First-principles data

ZnI2O6 in P21, +0.75% biaxial strain parallel to (001)
functional: AM05
remark: doubtful: it relaxed to a cell whose proportions differ from the given one's by over 8%
theoretical minimum direct band gap: 2.156 eV

Ta2C in R-3m
functional: DFT-PBE
N(E) within ~0.2 eV of E_F: 0.611 states/eV per atom
Fermi-surface average of v_F: 3.765 10⁵ m/s

Pb2Sn8Se5Te5 in Cm
functional: DFT (r2SCAN)
remark: doubtful: the gap is so narrow that the bands may be inverted
average electron effective mass: 0.30 mₑ

Tl2LiSbI6 in Fm-3m
functional: DFT (r2SCAN)
average electron effective mass: 0.38 mₑ